Computed values

formula & case & method & remark & metastable (-1/0) thermodynamic transition level above the valence band edge [eV] \\
\hline
baddeleyite-type hafnium dioxide & Al-Lu pair (AlHf–LuHf) & DFT-r2SCAN & the host may rearrange around Al_Hf–Lu_Hf(0) & 0.28 \\